{"compound": "Ta₂YLaO₈", "space_group": "C2", "system": "under biaxial strain of +2% in the (001) plane", "method": "MACE-MPA-0 (machine-learned potential)", "mean atomic volume [Å³/atom]": 13.6}
{"compound": "In₅FeY", "space_group": "P4/mmm", "method": "MACE-MPA-0 (machine-learned potential)", "mean atomic volume [Å³/atom]": 23.0}